{"formula": "scandium iron nickel oxide (Sc₂FeNiO₆)", "sg": "P2₁/c, #14", "xc": "PBE+U", "calculated gap between occupied and unoccupied bands at the sampled k-points (may overestimate the band gap, reported as 0 below 0.1 eV) [eV]": 0.51}
{"formula": "CsMnGeO4", "sg": "Pna21", "xc": "PBE+U", "calculated gap between occupied and unoccupied bands at the sampled k-points (may overestimate the band gap, reported as 0 below 0.1 eV) [eV]": 1.05}
{"formula": "barium vanadium oxide (Ba₅V₅O₁₄)", "sg": "P3̄m1, #164", "xc": "r2SCAN meta-GGA", "calculated gap between occupied and unoccupied bands at the sampled k-points (may overestimate the band gap, reported as 0 below 0.1 eV) [eV]": 0.43}
{"formula": "K2CoAlF7", "sg": "Imma", "xc": "PBE+U", "calculated gap between occupied and unoccupied bands at the sampled k-points (may overestimate the band gap, reported as 0 below 0.1 eV) [eV]": 3.61}
{"formula": "lithium nickel silicide (LiNiSi₄)", "sg": "I4/mcm, #140", "xc": "GGA-PBE", "calculated gap between occupied and unoccupied bands at the sampled k-points (may overestimate the band gap, reported as 0 below 0.1 eV) [eV]": 0.00}
{"formula": "Ta₂Co₂O₆F", "sg": "Fd3̄m, #227", "xc": "r2SCAN meta-GGA", "calculated gap between occupied and unoccupied bands at the sampled k-points (may overestimate the band gap, reported as 0 below 0.1 eV) [eV]": 0.00}
{"formula": "rubidium beryllium iron fluoride (RbBe₃FeF₉)", "sg": "P1, #1", "xc": "PBE+U", "calculated gap between occupied and unoccupied bands at the sampled k-points (may overestimate the band gap, reported as 0 below 0.1 eV) [eV]": 4.32}
{"formula": "KCrO₂F", "sg": "P2₁/m, #11", "xc": "r2SCAN meta-GGA", "calculated gap between occupied and unoccupied bands at the sampled k-points (may overestimate the band gap, reported as 0 below 0.1 eV) [eV]": 1.25}
{"formula": "cesium vanadium oxide (Cs₂V₄O₉)", "sg": "P4₂/m, #84", "xc": "PBE+U", "calculated gap between occupied and unoccupied bands at the sampled k-points (may overestimate the band gap, reported as 0 below 0.1 eV) [eV]": 2.37}
{"formula": "RbFeBO₃", "sg": "P2₁2₁2₁, #19", "xc": "PBE+U", "calculated gap between occupied and unoccupied bands at the sampled k-points (may overestimate the band gap, reported as 0 below 0.1 eV) [eV]": 3.11}
{"formula": "calcium nickel oxide (Ca₄Ni₉O₁₇)", "sg": "C2, #5", "xc": "r2SCAN meta-GGA", "calculated gap between occupied and unoccupied bands at the sampled k-points (may overestimate the band gap, reported as 0 below 0.1 eV) [eV]": 0.00}
{"formula": "SrCo2Si2O7", "sg": "Pmn21", "xc": "PBE+U", "calculated gap between occupied and unoccupied bands at the sampled k-points (may overestimate the band gap, reported as 0 below 0.1 eV) [eV]": 3.00}
{"formula": "magnesium vanadium fluoride (Mg₂VF₈)", "sg": "I4̄2m, #121", "xc": "r2SCAN meta-GGA", "calculated gap between occupied and unoccupied bands at the sampled k-points (may overestimate the band gap, reported as 0 below 0.1 eV) [eV]": 0.67}
{"formula": "CdCr₂P₂O₁₀", "sg": "Fddd, #70", "xc": "r2SCAN meta-GGA", "calculated gap between occupied and unoccupied bands at the sampled k-points (may overestimate the band gap, reported as 0 below 0.1 eV) [eV]": 0.00}
{"formula": "MnHf₃O₄F₆", "sg": "Fm3̄m, #225", "xc": "r2SCAN meta-GGA", "calculated gap between occupied and unoccupied bands at the sampled k-points (may overestimate the band gap, reported as 0 below 0.1 eV) [eV]": 3.92}
{"formula": "CuNiGe₂O₆", "sg": "C2/c, #15", "xc": "PBE+U", "calculated gap between occupied and unoccupied bands at the sampled k-points (may overestimate the band gap, reported as 0 below 0.1 eV) [eV]": 0.36}